Calculated properties

According to PBE+D4, the (100) surface of CsRbO2 (space group Imm2) (4.2 Å film) (remark: doubtful: it includes the strain energy of another functional's geometry) has a surface energy σ of 0.34 J m-2. According to PET-OMat-S (machine-learned potential), the (110) face of antifluorite sodium selenide (9.7 Å film) has a surface energy σ of 0.31 J m-2. According to PET-OMat-S (machine-learned potential), the (010) surface of TaNbAsP (space group Imm2) (8.5 Å film) has a surface energy σ of 2.41 J m-2. According to WC, the (0001) surface of Au2Cu (space group P-3m1) (6.6 Å film) (remark: doubtful: it includes the strain energy of another functional's geometry) has a surface energy σ of 0.83 J m-2. According to DFT (r2SCAN), the (0001) face of Cu1 Mg1 O3 (space group R-3, rhombohedral) (13.7 Å film) has a surface energy σ of 0.87 J m-2. At the DFT-PBE level, the (10-11) face of boron subphosphide (space group R-3m, rhombohedral) (9.5 Å film) shows a surface energy σ of 3.24 J m-2. At the DFT-PBE level, the (100) face of Ag1 Al3 La1 (space group I4mm, tetragonal) (13.1 Å film) shows a surface energy σ of 1.10 J m-2. At the DFT-PBE level, the (0001) face of quartz-type germania (7.7 Å film) shows a surface energy σ of 0.82 J m-2. At the DFT-PBE level, the (100) face of Mo1 N2 Ti3 (space group Imm2, orthorhombic) (8.3 Å film) shows a surface energy σ of 1.87 J m-2. At the DFT-PBE level, the (110) face of Co1 Mn2 Ni1 (space group P4/mmm, tetragonal) (6.1 Å film) (remark: doubtful: it includes the strain energy of another functional's geometry) shows a surface energy σ of 2.41 J m-2. According to MACE-MPA-0 (machine-learned potential), the (11-20) face of As1 Ga4 P2 Sb1 (space group R3m, rhombohedral) (8.0 Å film) has a surface energy σ of 0.50 J m-2. According to PET-OMAD-S (machine-learned potential), the (11-20) face of Pb1 S1 Se1 Sn1 (space group P3m1, trigonal) (6.2 Å film) has a surface energy σ of 0.44 J m-2.